DFT results

| Formula | Symmetry | Theory | Bulk modulus K [GPa] |
|---|---|---|---|
| Ca2MgSe3 | P-3m1 | vdW-DF3-opt2 | 55 |
| ZnRu3 | P-6m2, no. 187 | PBEsol | 263 |
| NiCo3Fe6 | Amm2, no. 38 | EAM (force field) | 173 |
| ZrTiC2 | P-3m1 | PBEsol | 247 |
| AlHfNi6 | P-6m2, no. 187 | MACE-MPA-0 (machine-learned potential) | 167 |
| AgLi3Cl4 | R3m, no. 160 | PET-OMat-S (machine-learned potential) | 24 |
| CaBa2Na3P2As | Amm2, no. 38 | PET-MAD-S 1.6 (machine-learned potential) | 37 |
| AlTaZr | Imma, no. 74 | PBEsol | 140 |
| AlAuNiZr | P-3m1, no. 164 | PET-OMat-S (machine-learned potential) | 138 |
| SnV5 | Cmmm, no. 65 | PET-MAD-S 1.6 (machine-learned potential) | 172 |
| Al3CuY2 | Cm, no. 8 | PBEsol | 83 |
| ZnSe2C2O6F6 | R-3, no. 148 | SevenNet-0+D3(BJ) (machine-learned potential) | 21 |